At the Stillinger-Weber (force field) level, CdZn2Te3 in P63mc shows a C44 of 16.95 GPa.
According to PET-OMAD-S (machine-learned potential), InCuAg in R3m has a C44 of 41.09 GPa, a VRH Poisson's ratio of 0.358, a polycrystalline longitudinal sound velocity of 3.704 km/s, a vt (polycrystal) of 1.742 km/s and a Debye temperature (elastic) of 227.2 K.
According to DFT (PBE), simple cubic elemental bismuth (at p = 0.5 GPa) has a C44 of 5.06 GPa.
At the PET-OMat-S (machine-learned potential) level, W5Mo3 in R32 shows a C44 of 150.4 GPa, a VRH Poisson's ratio of 0.306, a polycrystalline longitudinal sound velocity of 5.196 km/s, a vt (polycrystal) of 2.745 km/s and a Debye temperature (elastic) of 360.6 K.